Computed values

Q: What does PBEsol give for ZrTi3As4 (P3m1)?
A: The logarithmic mean energy of the phonons that couple is 20.7 meV and the product of λ and the phonons' mean square energy is 108 meV².

Task: estimate the PBEsol result for Zr2Te3 (R-3, rhombohedral).
Answer: logarithmic mean energy of the phonons that couple 9.7 meV, London penetration depth without defects 89 nm, coherence length without defects 743 nm and product of λ and the phonons' mean square energy 81 meV²

Task: estimate the PBEsol result for Nb5TiC5 (C2/m, monoclinic).
Answer: logarithmic mean energy of the phonons that couple 32.6 meV, London penetration depth without defects 66 nm, coherence length without defects 644 nm and product of λ and the phonons' mean square energy 818 meV²

Task: estimate the PBEsol result for Ti2GeN (P63/mmc, hexagonal).
Answer: logarithmic mean energy of the phonons that couple 29.0 meV, London penetration depth without defects 45 nm, coherence length without defects 1285 nm and product of λ and the phonons' mean square energy 576 meV²

Q: What does PBEsol give for InNi2Sc4Si4 (C2/m, monoclinic)?
A: The logarithmic mean energy of the phonons that couple is 22.1 meV and the product of λ and the phonons' mean square energy is 147 meV².

Q: What does r2SCAN give for NbNiSi (Pnma) (spin-orbit: if heavy)?
A: The logarithmic mean energy of the phonons that couple is 19.7 meV, the London penetration depth without defects in r2SCAN, with any correction for spin-orbit coupling is 91 nm, the coherence length without defects in r2SCAN, with any correction for spin-orbit coupling is 180 nm, the spread of the superconducting gap over the Fermi surface in r2SCAN, with any correction for spin-orbit coupling is 54 % and the product of λ and the phonons' mean square energy in r2SCAN, with any correction for spin-orbit coupling is 268 meV².

Task: estimate the PBEsol result for Al3Zn3Ti2 (Pmmm, orthorhombic).
Answer: logarithmic mean energy of the phonons that couple 25.7 meV and product of λ and the phonons' mean square energy 137 meV²

Task: estimate the PBEsol result for Cu5Ti (F-43m, cubic).
Answer: logarithmic mean energy of the phonons that couple 14.9 meV, London penetration depth without defects 75 nm, coherence length without defects 22 nm, spread of the superconducting gap over the Fermi surface 42 % and product of λ and the phonons' mean square energy 275 meV²

Task: estimate the r2SCAN result for Zr3YN4 (Cmmm, orthorhombic) (spin-orbit: if heavy).
Answer: logarithmic mean energy of the phonons that couple 31.4 meV, London penetration depth without defects in r2SCAN, with any correction for spin-orbit coupling 37 nm, coherence length without defects in r2SCAN, with any correction for spin-orbit coupling 100 nm, spread of the superconducting gap over the Fermi surface in r2SCAN, with any correction for spin-orbit coupling 54 % and product of λ and the phonons' mean square energy in r2SCAN, with any correction for spin-orbit coupling 1037 meV²

Q: What does PBEsol give for Hf3CSb (Cmcm, orthorhombic)?
A: The logarithmic mean energy of the phonons that couple is 16.3 meV and the product of λ and the phonons' mean square energy is 256 meV².

Q: What does PBEsol give for AsTe2Se6 (C2/m, monoclinic)?
A: The logarithmic mean energy of the phonons that couple is 8.1 meV, the London penetration depth without defects is 85 nm, the coherence length without defects is 350 nm, the spread of the superconducting gap over the Fermi surface is 71 % and the product of λ and the phonons' mean square energy is 80 meV².

Q: What does r2SCAN give for In4PtPd3 (Im-3m, cubic)?
A: The logarithmic mean energy of the phonons that couple is 6.3 meV, the London penetration depth without defects in r2SCAN is 35 nm, the coherence length without defects in r2SCAN is 518 nm, the spread of the superconducting gap over the Fermi surface in r2SCAN is 85 % and the product of λ and the phonons' mean square energy in r2SCAN is 50 meV².